Formula & Space group & Case & Functional & Remark & Result \\
\hline
PbBaH$_{6}$ & #166 & - & DFT-PBEsol & doubtful & density of states within about 0.2 eV of the Fermi level 0.033 states/eV per atom \\
In2GaAlN4 & P3m1 & +2.4% uniaxial strain along [0001] & PBE0@PBE & - & calculated smallest direct gap 1.895 eV \\